Simulation summary

Q: What does HISS give for C on Si's site with added F near the interface of nitrided SiO2 on the polar faces of 4H-SiC (interface 1 of nitrided SiO2 on Si-face 4H-SiC (0001), 3.2 Å into the 4H-SiC) (remark: one site in one model; not checked against measurements)?
A: The binding energy (positive if bound) relative to a free F atom (charge 0 before and after) is 1.77 eV, the binding energy (positive if bound) relative to a free F atom (charge -1 before and after) is 1.82 eV, the binding energy (positive if bound) relative to a free F atom (Fermi level at mid-gap of 4H-SiC) is 1.77 eV and the binding energy (positive if bound) relative to a free F atom (Fermi level at the CBM of 4H-SiC) is 1.82 eV.

Q: What does HISS give for oxygen vacancy with incorporated fluorine near the interface between amorphous La2O3 and the amorphous SiO2 beneath it (6.1 Å deep in a-La2O3, measured from interface 1) (remark: one site in one model; includes a wider rearrangement of the stack; not checked against measurements)?
A: The binding energy (positive if bound) relative to a free F atom (charge +1 before and after) is 7.12 eV and the binding energy (positive if bound) relative to a free F atom (Fermi level at the CBM of amorphous La2O3) is 5.31 eV.

Task: estimate the DFT (r2SCAN) result for a •N≡Ga3 dangling bond with an added F, near the interface of SiO2 on polar-face Al0.25Ga0.75N (1.1 Å deep in Al0.25Ga0.75N, interface 2, N-face (000-1) Al0.25Ga0.75N/SiO2) (remark: one site in one model; the site was built around H, so may be tight; a lower structure may be missing; not checked against measurements).
Answer: binding energy (positive if bound) relative to a free F atom (charge 0 before and after) 2.02 eV and binding energy (positive if bound) relative to a free F atom (Fermi level at mid-gap of Al0.25Ga0.75N) 2.00 eV

Q: What does DFT (r2SCAN) give for oxygen vacancy with incorporated fluorine near the interface between amorphous HfO2 and the amorphous Al2O3 beneath it (1.9 Å deep in a-Al2O3, measured from interface 1) (remark: one site in one model; a lower structure may be missing; not checked against measurements)?
A: The binding energy (positive if bound) relative to a free F atom (Fermi level at the VBM of amorphous HfO2) is 3.96 eV and the binding energy (positive if bound) relative to a free F atom (Fermi level at mid-gap of amorphous HfO2) is 6.18 eV.